Calculated properties

Calculations on rock-salt magnesium selenide [No. 225] (under uniaxial strain of -2% in the [111] direction) with PET-OMat-S (machine-learned potential) yield a total energy per atom referenced to zero strain of 2.744 meV per atom and a uniaxial stress σ (positive in tension) of -2.081 GPa.
Calculations on SrAg2GeS4 [No. 23] with DFT-r2SCAN (remark: without LO-TO splitting) yield an ω_max(Γ) of 389 cm^-1.
Calculations on Ba3Sr3P3ICl2 [Cm] (-3.6% biaxial strain in the (001) plane) with PET-OMat-S (machine-learned potential) (remark: without LO-TO splitting) yield an ω_max(Γ) of 255 cm^-1.
With SevenNet-0 (machine-learned potential), we obtain for BaIrNiAs2 [No. 119] a bulk modulus B of 63 GPa.
With LAK, we obtain for TaIrNi [No. 194] a volume of 14.4 Å³ per atom.
With DFT-PBEsol, we obtain for CrGeF6 [No. 148] a minimum optical phonon frequency ω_min at the Γ point (imaginary modes negative) of 68.45 cm^-1.
With DFT-r2SCAN, we obtain for CaPdAlGe [No. 160] a mass density of 4.909 g cm⁻³, a mean NN distance of 2.662 Å, a lattice parameter a of 4.285 Å, a length of lattice vector c of 15.71 Å and an average nearest-neighbor distance at the 3-coordinate Al site of 2.477 Å.
With DFT-HSE06, we obtain for antifluorite magnesium methanide (+2.25% equibiaxial strain in (110), other strain components zero) a calculated bandgap energy of 1.31 eV.
With SevenNet-l3i5 (machine-learned potential), we obtain for Au4Ag3 [No. 139] a G_VRH of 16.90 GPa, a Young's modulus E in the Hill approximation of 48.38 GPa, an elastic stiffness coefficient c11 of 153.6 GPa, an elastic stiffness coefficient c12 of 98.96 GPa, an elastic stiffness coefficient c13 of 106.4 GPa and an elastic stiffness coefficient c33 of 127.3 GPa.
With PET-OMat-S (machine-learned potential), we obtain for NbW2RuC4 [No. 35] a G_VRH of 202.2 GPa, a Young's modulus E in the Hill approximation of 504.2 GPa, a polycrystalline Poisson's ratio ν (Hill average) of 0.247, a polycrystalline P-wave velocity of 7.101 km s⁻¹, a polycrystalline transverse sound velocity of 4.116 km s⁻¹ and a Debye temperature (elastic) of 619.0 K.
With DFT-r2SCAN, we obtain for AuGaSeS [No. 5] a ΔE_f of -0.45 eV per atom.
With DFT (LDA), we obtain for ordered ZrS1.5Se0.5 [No. 164] a calculated minimum direct band gap of 0.686 eV.
When GeSb4Te7 (amorphous) is measured, the optical gap is 0.5 eV (film, optical transmission). Calculations on hexagonal GST147 with DFT-HSE06 yield a calculated bandgap energy of 0.54 eV.
Calculations on FePb3SeTe3 [R3m] with DFT-PBEsol (remark: not the ground state) yield a magnetic moment of 0.49 μB per atom.
Calculations on BaSrTi2O6 [Fm-3m] with rigid-ion Morse (force field) yield an ω_max(Γ) of the simulation cell of 812.2 cm^-1.
Calculations on Ta2MoIr [No. 225] with mBEEF yield a ΔE_f of -0.42 eV per atom.